Simulation summary

hybrid DFT (HSE06) predicts that the (100) surface of monoclinic Lu2O3 (space group C2/m) (17.9 Å film) has a surface formation energy of 1.25 J/m2.
DFT-PBEsol predicts that Fe substituting for Co (Fe<sub>Co</sub>) in double perovskite ReCoBa<sub>2</sub>O<sub>6</sub> (1 out of 4) (remark: not the ground state; doubtful) has a ΔE<sub>sub</sub> of -0.55 eV.
SevenNet-0 (machine-learned potential) gives a neutral O interstitial in SrAg9Zn3 (space group C2/m) (26-atom cell, from the pure elements) a formation energy of -1.45 eV.
HLE17 predicts that Ba8As4SeS (space group F-43m) has a m<sub>e</sub>* of 0.69 m0.
rSCAN gives a neutral Ti-on-Mo antisite in TiMoN2 (space group P63/mmc) (32-atom cell) a near-Fermi-level density of states (DOS, window half-width ≈ 0.4 eV) of 0.428 states/eV per atom.
hybrid DFT (HSE06) predicts that orthorhombic La-Rh-Sn compound LaRhSn<sub>2</sub> (100) (space group Cmcm) (thickness t = 6.8 Å) has a computed bandgap of 0.00 eV.
DFT (r2SCAN) predicts that Re substituting for vanadium (Re<sub>V</sub>) in A15 PdV<sub>3</sub> (1 out of 24) has a near-Fermi-level density of states (DOS, window half-width ≈ 0.4 eV) of 1.245 states/eV per atom.
hybrid DFT (HSE06) gives tetragonal PdCs<sub>2</sub>I<sub>2</sub>Cl<sub>4</sub> (100) (space group I4/mmm) (thickness t = 16.1 Å) a surface formation energy of 0.09 J/m2.
hybrid DFT (HSE06) gives a (101) film of Au2In (about 9 Å thick) a computed bandgap of 0.00 eV.
PET-OMat-S (machine-learned potential) gives Ir4AlIn2Sn3 (space group P2/m) an enthalpy of formation of -0.28 eV/atom.
optB88-vdW gives I substituting for Te (site 2 of 3) in SbTe (space group P-3m1) (1 in 24) (remark: doubtful) a ΔE<sub>sub</sub> of -0.09 eV.
DFT (LDA) gives P substituting for As (P<sub>As</sub>) (next to 2 Al and 2 B) in monoclinic Al<sub>3</sub>B<sub>2</sub>As<sub>5</sub> (space group Cm) (1 out of 25) (remark: doubtful: it includes the strain energy of another functional's geometry) a ΔE<sub>sub</sub> of -0.28 eV.
SG4 gives Sb substituting for Ti in Ti4O5 (space group I4/m) (1 in 16) a near-Fermi-level density of states (DOS, window half-width ≈ 0.4 eV) of 0.464 states/eV per atom.
mBEEF gives tetragonal Ta-Ir-Cu compound TaIr<sub>2</sub>Cu (space group I4/mmm) (remark: doubtful: it includes the strain energy of another functional's geometry) an enthalpy of formation of -0.43 eV/atom.
r2SCAN+rVV10 predicts that a sheet of GeSbTe3 (space group P21/m) (1 layer) has a cleavage energy of 0.37 J/m2.
BLYP gives ZrNbFe4 (space group F-43m) a magnetization M of 0.90 μB/atom.